First-principles data

According to LDA, Ca5Pb4Al (space group P4/mmm, tetragonal) has a density of electronic states g(E) within roughly 0.2 eV on either side of the Fermi level of 0.418 states/eV per atom.